Simulation summary

1. orthorhombic PbSnFe in No. 46, NM calculation: DFT-r2SCAN volume 19.3 Å³/atom
2. CoGe2 in P42/mnm, +2% biaxial strain in the (001) plane: DFT-HSE06 volume 16.5 Å³/atom
3. MnCu4ZnGaSn in P4/mmm: MACE-MPA-0 (machine-learned potential) volume 14.4 Å³/atom
4. hexagonal Cu7Al in No. 187: DFT-PBEsol volume 11.7 Å³/atom